{"formula": "[VO2F3]2- in aqueous media", "case": "trigonal bipyramidal, spin multiplicity 1", "xc": "ωB97M-V/SMD//B3LYP-D4 with no outer waters", "HOMO energy [eV]": -10.073, "LUMO energy (may be a diffuse state) [eV]": 0.688, "solvation energy ΔE_solv in implicit solvent [kJ/mol]": -897.7, "μ about the COM [D]": 0.96}
{"formula": "amorphous In-Ga-Zn oxide (In:Ga:Zn = 2:2:1)", "case": "Ga atom (bonded to 5 O; 2.84 Å from the defect) at interstitial H (charge -1; as a hydroxyl; nearest metals Zn at 2.3 Å, Zn at 2.4 Å, Ga at 2.7 Å, Zn at 2.7 Å and Ga at 2.7 Å)", "xc": "r²SCAN", "remark": "such values missed their lab check; a learned potential made the glass; the structure isn't a minimum in HSE06; metals trap two of the electrons, and in HSE06 such forms are almost never as stable as charge +1", "⁷¹Ga NMR quadrupolar coupling parameter C_Q [MHz]": 11.1, "electric field gradient asymmetry parameter": 0.79}
{"formula": "RuAl(110) (clean surface)", "case": "intact adsorbed HCOOH, adsorbate coverage of 1.00 per nm²", "xc": "r²SCAN on r²SCAN+rVV10 geometries", "remark": "at best metastable, as a reacted form is lower", "work function (WF) of the surface with the adsorbed species [eV]": 4.17}
{"formula": "an isolated pair of neutral Sr and Mo atoms", "case": "lowest electronic state found, relative to the separate atoms", "xc": "scalar-relativistic Hartree-Fock", "remark": "not checked against measurements; the basis may hold a barely bound electron too tightly", "interatomic potential energy U(r) at r = 0.35 Å [eV]": 6591.6}
{"formula": "bare (101) surface of anatase TiO2", "case": "Cl atom (bonded to Mo, and to Ti of the surface) of intact adsorbed MoO2Cl2, adsorbate coverage of 0.86 per nm²", "xc": "PBEsol ΔSCF on r²SCAN+rVV10 geometries", "remark": "its lab check passed, but had no case like this; partly dissociated, with a bond stretched by over 18%", "Cl 2p3/2 XPS binding energy referred to the vacuum level of the surface before adsorption and calibrated to a single measured peak [eV]": 203.70}
{"formula": "CH3CCCCH3* dissociation to CH3CCCCH2* + H* on the RhAl(110) surface exposing both Al and Rh", "xc": "rev-vdW-DF2", "C-H bond length in the transition state (breaking bond) [angstrom]": 1.62, "magnitude of the imaginary frequency at the transition state in the rigid-slab approximation [cm-1]": 825, "Bader charge on the adsorbate in the transition state (net) [e]": -1.24, "ZPE correction to E_a,fwd [eV]": -0.14}
{"formula": "beta-Si3N4", "case": "Na_Si defect, q = -3", "xc": "HSE", "remark": "its small supercell probably lowers the symmetry", "minimum principal value of the onsite force-constant tensor Φ_ii of the sodium atom [eV/Å²]": 9.2, "on-site IFC of Na (intermediate axis) [eV/Å²]": 12.2, "on-site force constant of Na along the stiffest direction [eV/Å²]": 15.6}
{"formula": "cubic W", "sg": "Pm-3n", "case": "solute Ru atoms", "xc": "optB86b-vdW on r²SCAN geometries", "remark": "the same calculation in r2SCAN missed its lab check", "activation energy for interstitial diffusion at equilibrium, referenced to the most stable site [eV]": 7.18}